{"formula": "La4SeO", "sg": "#8", "xc": "r2SCAN", "mean O–neighbor distance (6 nearest neighbors) [angstrom]": 2.610, "mean Se–neighbor distance (6 nearest neighbors) [angstrom]": 2.986}